Calculated properties

Crystal	Space group	System	Functional	Remark	Result
Cu	Fm-3m, no. 225	pair of carbon and oxygen interstitials, 108-atom host supercell	RPBE on rescaled r2SCAN geometries	not checked against measurements; may not be converged with the k-mesh; only an order of magnitude, with no vibrational entropy	log10 of the equilibrium pairing constant (the pairs' concentration over the product of the lone atoms', all per host atom, in dilute solution at 100 °C) 2.4; log10 of the equilibrium pairing constant (the pairs' concentration over the product of the lone atoms', all per host atom, in dilute solution at 400 °C) 1.8
gaseous Mo(NtBu)2(OH)2	-	name: bis(tert-butylimido)dihydroxomolybdenum	ωB97X-D3(BJ)	-	Hirshfeld charge on the Mo atom 0.83 e; Hirshfeld charge on each tert-butylimido ligand -0.20 e; Hirshfeld charge on each hydroxo ligand -0.21 e
Mo(110), with half a layer of O in threefold hollows (2×1)	-	N atom (in C9H17N2Zr; bonded to 2 C and Zr) of reacted ZrCp(NMe2)3 (split into C9H17N2Zr (on Mo and O) and C2H6N (on Mo)), coverage 0.89 per nm²	RPBE ΔSCF on r2SCAN+rVV10 geometries	its lab check passed, but had no case like this; other products may be lower	core-level N 1s binding energy (from the Fermi level, calibrated to one measured line) 397.94 eV
BaCdGe	P6$_{3}$/mmc, no. 194	cell and coordinates from the r²SCAN meta-GGA	PBEsol + Boltzmann transport with a constant mean free path	the same calculation in r2SCAN missed its lab check; the mean Hall coefficient's sign depends on the scattering that is assumed; so anisotropic that a polycrystal's value can lie far from the mean	ordinary weak-field Hall coefficient at 295 K (negative if electron-like) (field along a) -44.8 ×10⁻¹⁰ m³/C; ordinary weak-field Hall coefficient at 295 K (negative if electron-like) (field along c) 13.7 ×10⁻¹⁰ m³/C; ordinary weak-field Hall coefficient at 295 K (negative if electron-like) (averaged over directions) -25.3 ×10⁻¹⁰ m³/C
gaseous V(OMe)3⁻	-	quartet, anion of: trimethoxovanadium	ωB97X-D3(BJ)	-	zero-point energy 3.289 eV
Si DB backed by three N atoms near the interface of Si$_{3}$N$_{4}$ with the polar faces of GaN	-	1.0 Å into the amorphous Si3N4 from interface 2, the N face, (000-1), of GaN against Si3N4, total charge 0, reaction: Si• + H2 → Si-H + H	RPBE	one path at one site in one model; not checked against measurements	forward barrier 0.63 eV
amorphous In-Ga oxide (In:Ga = 1:5)	-	Ga atom (bonded to 4 O; 2.94 Å from the defect) at interstitial H (charge +1; as a hydroxyl; nearest metals Ga at 2.4 Å, Ga at 2.5 Å, In at 2.5 Å, Ga at 2.8 Å and Ga at 2.9 Å)	HSE06 on r2SCAN geometries	such values missed their lab check; a learned potential made the glass	quadrupole coupling C_Q of ⁷¹Ga 20.6 MHz
sodium–gallium neutral-atom pair in isolation	-	lowest-energy state found, with respect to the isolated atoms	scalar-relativistic MP2	not checked against measurements	interaction energy (0.15 Å apart) 11355.8 eV; interaction energy (0.2 Å apart) 6528.8 eV; interaction energy (0.25 Å apart) 4173.5 eV; interaction energy (0.3 Å apart) 2735.0 eV; interaction energy (0.35 Å apart) 1849.1 eV; interaction energy (0.4 Å apart) 1291.6 eV
non-polar orthorhombic (Pbcn) HfO2 with Al on 6.25% of the cation sites, compensating vacancies on 1.56% of the O sites and uncompensated vacancies on 1.56% of the O sites	-	stress-free, one quasi-random Hf30Al2O62 cell	HSE06 on r2SCAN+rVV10 geometries	not checked against measurements	highest filled level relative to the polar Pca21 phase's (aligned at the anions) -0.24 eV; lowest empty level relative to the polar Pca21 phase's (aligned at the anions) -0.12 eV
gas-phase elimination of atomic chlorine from NbCl$_{5}$(OH$_{2}$)⁺ yielding NbCl$_{4}$(OH$_{2}$)⁺	-	-	ωB97M-V//ωB97X-D3(BJ)	not checked against measurements	dissociation energy at 0 K 0.59 eV
bare α-Al2O3(0001)	-	surface Al atom (bonded to 3 O, and to Cl of the adsorbate; 0.5 Å above the adsorbate-free surface's top heavy atom) beside intact adsorbed BCl3, coverage 0.73 per nm²	r2SCAN on r2SCAN+rVV10 geometries	at best metastable, as a reacted form is lower; a bond of the surface opens	Bader charge of Al (ground state) 2.46 e; Bader charge of Al (with the core hole, counting its charge) 2.87 e
dissociation of adsorbed Rh(cyclo[C(CH$_{2}$)CHCHCHCH]) into Rh* and cyclo[C(CH$_{2}$)CHCHCHCH]* on Rh(111)	-	-	r2SCAN+rVV10//rev-vdW-DF2	the same calculation in rev-vdW-DF2 missed its lab check; the saddle has no imaginary mode on a rigid slab; the slab's lower magnetic state isn't used	activation barrier from the adsorbed reactant 0.41 eV
oxygen vacancy near the a-Al$_{2}$O$_{3}$/a-In$_{3}$GaZn$_{2}$O$_{8}$ interface	-	5.1 Å into the amorphous Al2O3 from interface 2, total charge +2, reaction: H in the O vacancy + H on a nearby anion → the vacancy + H2	HISS	one path at one site in one model; the H2 is bound to the site; an end point may not be fully relaxed; not checked against measurements	forward barrier 1.11 eV; reverse barrier 0.13 eV; reaction energy (final less initial state) 0.98 eV
gaseous MoCpMe(CO)	-	name: carbonyl(cyclopentadienyl)(methyl)molybdenum	ωB97M-V//ωB97X-D3(BJ)	not checked against measurements	anion vertical detachment energy 1.49 eV
bare (111) facet of bixbyite-structured In$_{2}$O$_{3}$	-	reaction In(CH3COO)* + CH3COOH(g) → In(CH3COO)2* + H* (on O) at a top In atom (originally bonded to 5 O), surface unit cell of 1.78 nm²	rev-vdW-DF2//r2SCAN+rVV10	not checked against measurements; a state may be metastable	reaction energy of the ligand's uptake -0.73 eV
the aqueous cleavage of the Hf-O bond of Hf(OH)3-OSi(OH)3 (a cluster model of a silicate of Hf) by OH⁻	-	3 further explicit waters, etchant at 1 mol/L, hydrolysis	PBE0-D3(BJ)/SMD//B3LYP-D4	this method missed its lab check; the metal has fewer neighbors than in many solids, so may react far more easily than its film; the metal may hold too few waters; ωB97M-V's barriers on metals are below measured ones; forms with a further bridge, which can be much lower, were left out	Gibbs energy barrier at 25 °C (largest rise from the reactants or any minimum reached first) 45.3 kJ/mol; log10 of the Eyring rate per bond in s⁻¹ (25 °C, 1 mol/L of etchant) 4.9